Simulation summary

Crystal  Space group  Method  Result
BaMn(SO4)2  R-3  r2SCAN+U  electron density-of-states effective mass 0.38 m₀; CB effective density of states at 300 K 5.8e+18 cm⁻³; spacing of the two lowest conduction bands in the spin channel of the CBM 1.61 eV; separation between E_c↑ and E_c↓ 0.18 eV; m_h* 4.6 m₀; hole density-of-states effective mass 6.1 m₀
Fe3N5Sr3  P-1  r2SCAN  theoretical minimum vertical gap between the valence and conduction bands 0.89 eV
MgMn4O8  P-1  r2SCAN+U  m*_h (17° off [01−1]) 1.2 m₀; hole effective mass at 16° from the c axis 5.3 m₀
Pd9Sc5Si7  P-6  r2SCAN  3d-projected electron count per Sc site in the occupied bands 1.9; barycentre of the filled part of the Sc 3d band referenced to the Fermi energy -2.25 eV; 4d-projected electron count per Pd site in the occupied bands 9.2; barycentre of the filled part of the Pd 4d band referenced to the Fermi energy -4.11 eV; 3p-projected electron count per Si site in the occupied bands 3.1; barycentre of the filled part of the Si 3p band referenced to the Fermi energy -3.56 eV
Ba2MgIn2Bi4  C2/m  r2SCAN+rVV10  mean Ba Bader volume 29.5 Å³; mean Mg Bader volume 9.6 Å³; mean In Bader volume 26.2 Å³; mean Bi Bader volume 44.8 Å³
FeMn2Rh3  P4/mmm  r2SCAN  CIELAB lightness L* 81; CIELAB a* -2; CIELAB b* 2; CIELAB chroma 3
CuF12Rb4Zn3  I4/mmm  r2SCAN  distance to the convex hull 12 meV atom⁻¹; atomization energy per atom 3.79 eV/atom; D_calc 4.96 g/cm3
Ni8Pt2Rh  C2/m  r2SCAN  site-resolved magnetic moment (Rh) 0.90 Bohr magnetons; site-resolved magnetic moment (Pt) 0.36 Bohr magnetons